Simulation summary

a-In$_{2}$O$_{3}$, reaction In-O + H2S → In-SH + H-O of one molecule with one In-O bond, at one 2.32 Å bond picked for a low product, with the attacked In bonded to 5 O, and the leaving O to 4 In at angles of 90°, 105° and 135° to the bond, in the product | r2SCAN+rVV10 (remark: a learned potential made the glass; other bonds change too; the molecule falls apart with no barrier) | Bader charge of the attacked In: 1.86 e | Bader charge of the leaving O: -1.32 e | Bader charge of the molecule's S: -0.59 e | Bader charge of the transferred H: 0.65 e